GeNi2Pd2Si in #99 was studied in WC, where its V/N equals 13.0 Å³/atom.
Within r2SCAN meta-GGA, Br6Cu2Ru in #148 is found to have a net magnetic moment μ of 0.22 Bohr magnetons per atom.
AsBaBi in #11 was studied in r2SCAN meta-GGA (remark: doubtful: the k-mesh, or the interpolation on it, may be too coarse), where its average nearest-neighbour interatomic distance equals 3.027 Å, its unit-cell parameter a equals 4.727 Å, its b-axis length equals 4.403 Å and its lattice parameter c equals 10.08 Å.
GaSSbZn in #8 was studied in HSE06 hybrid DFT, where its calculated VBM–CBM gap equals 0.63 eV.